{"formula": "TlTcBr6", "sg": "C2/m, no. 12", "xc": "r2SCAN+rVV10", "calculated minimum vertical gap between the valence and conduction bands [eV]": 0.35, "calculated Eg (with SOC) [eV]": 0.36}
{"formula": "dicalcium hexaborate", "sg": "P2_1/c, no. 14", "xc": "r²SCAN", "calculated minimum vertical gap between the valence and conduction bands [eV]": 6.34}
{"formula": "Rb2NaBiAt6", "sg": "Fm-3m, no. 225", "xc": "r2SCAN+rVV10", "calculated minimum vertical gap between the valence and conduction bands [eV]": 2.19, "calculated Eg (with SOC) [eV]": 1.02, "calculated spin-orbit-corrected direct band-gap energy [eV]": 1.02}
{"formula": "Dy2S2IBr", "sg": "Pmm2, no. 25", "xc": "r2SCAN+rVV10", "remark": "4f levels left out", "calculated minimum vertical gap between the valence and conduction bands [eV]": 2.98, "calculated Eg (with SOC) [eV]": 2.82, "calculated spin-orbit-corrected direct band-gap energy [eV]": 2.82}
{"formula": "PdAu2F8", "sg": "P21/c", "xc": "r²SCAN", "calculated minimum vertical gap between the valence and conduction bands [eV]": 1.76, "calculated Eg (with SOC) [eV]": 1.66}
{"formula": "Cu2WTe4", "sg": "P-42m", "xc": "r2SCAN+rVV10", "calculated minimum vertical gap between the valence and conduction bands [eV]": 0.83, "calculated Eg (with SOC) [eV]": 0.42}
{"formula": "Ti0.359Zr0.641S2", "sg": "P-3m1", "case": "random alloy", "xc": "HSE", "calculated minimum vertical gap between the valence and conduction bands [eV]": 1.78, "calculated band-gap bowing [eV]": 0.33}
{"formula": "In6IrO12", "sg": "R-3", "xc": "r²SCAN", "calculated minimum vertical gap between the valence and conduction bands [eV]": 0.88, "calculated Eg (with SOC) [eV]": 0.68}
{"formula": "RuSi0.109Ge0.891", "sg": "P2_13, no. 198", "case": "randomly mixed alloy", "xc": "HSE", "calculated minimum vertical gap between the valence and conduction bands [eV]": 0.74, "calculated band-gap bowing [eV]": 0.15}
{"formula": "Co(HSeO3)2·2H2O", "sg": "P21/c", "xc": "r2SCAN+U+rVV10", "calculated minimum vertical gap between the valence and conduction bands [eV]": 3.49}
{"formula": "Be2Ge2AsP3", "sg": "C2, no. 5", "xc": "r²SCAN", "calculated minimum vertical gap between the valence and conduction bands [eV]": 1.44}
{"formula": "Ag2In2Se3S", "sg": "C2, no. 5", "xc": "r2SCAN+rVV10", "calculated minimum vertical gap between the valence and conduction bands [eV]": 0.60}